Calculations on a sheet of Sc3Sb5Te12 with PBE (remark: doubtful: the cell and its end members may not have kept one structure) yield an enthalpy of mixing from the two-dimensional end members Sc₂Te₃ and Sb₂Te₃ of the same structure type of -4.512 meV atom⁻¹.